Pt5Cu intermetallic in #123, (110) slab, 3.9 Å slab / r2SCAN meta-GGA / calculated band gap Eg 0.0 eV
scandium indium zinc selenide ScInZnSe3 in #11, (010) slab, 5.8 Å slab / HSEsol / calculated band gap Eg 1.6 eV
rubidium nickel antimonide Rb2NiSb2, (100) thin film, approximately 7 Å thick, indexed in the ordered unit cell, with As on the outermost Sb sites / HSE12 / calculated band gap Eg 1.7 eV
potassium zinc antimonide K4ZnSb2 in #166, (11-20) slab, 5.9 Å slab / HSE06 hybrid DFT / calculated band gap Eg 1.2 eV
Sn2Ge2STe3 in #8 / DFT-LDA / calculated band gap Eg 0.2 eV
tantalum niobium tin oxide Ta3NbSn2O12 in #1 / HSE06 hybrid DFT / calculated band gap Eg 2.9 eV
TaNb3As2P2(010) in #8, 8.4 Å slab / r2SCAN meta-GGA / calculated band gap Eg 0.0 eV
NbMoPt4 intermetallic in #47 / rSCAN / calculated band gap Eg 0.0 eV
IrCoRhAl4 in Amm2 / HSE06 hybrid DFT / calculated band gap Eg 0.0 eV
Pd5Au4Ag2 intermetallic in #2, (100) slab, 4.8 Å slab / HSE06 hybrid DFT / calculated band gap Eg 0.0 eV
NiPS(110) in #29, 7.7 Å slab / r2SCAN+rVV10 / calculated band gap Eg 0.0 eV
Sc4Pd2AuIn in R-3m, (11-20) surface, 4.7 Å film / HSE06 hybrid DFT / calculated band gap Eg 0.0 eV